CrBaNaH6 (space group F-43m); r2SCAN; Ba 5p orbital occupancy per atom: 6.0; centre of gravity of the occupied Ba 5p states with respect to the top of the valence band: -11.24 eV; Cr 3d orbital occupancy per atom: 4.9; centre of gravity of the occupied Cr 3d states with respect to the top of the valence band: -0.66 eV; H 1s orbital occupancy per atom: 1.4; centre of gravity of the occupied H 1s states with respect to the top of the valence band: -1.58 eV
V2PuPaO8 (space group P1); r2SCAN+U; magnitude of the Pu spin magnetic moment with spin-orbit coupling: 3.46 μ_B; total ms (with SOC): 6.84 μB per formula unit